Calculated properties

compound	case	functional	remark	N_contacts/A for Al(film)–Ti(electrode) [per nm²]	shortest contact distance between film Al and electrode Ti atoms [Å]	interatomic distance averaged over Al(film)···Ti(electrode) contacts [Å]	N_contacts/A for Sc(film)–Ti(electrode) [per nm²]	shortest contact distance between film Sc and electrode Ti atoms [Å]	interatomic distance averaged over Sc(film)···Ti(electrode) contacts [Å]
wurtzite Al0.67Sc0.33N(0001) slab between two TiN(001) contacts held at equal potential	abrupt single-domain model, film of 8 cation layers, zigzag-chain ordering of the minority cation, NaCl-type TiN coherently strained to the film, at the interface where P points from the electrode into the film	r2SCAN+rVV10	not checked against measurements; the electrode is strained by up to 5.6%	14.5	2.96	3.14	14.5	3.02	3.37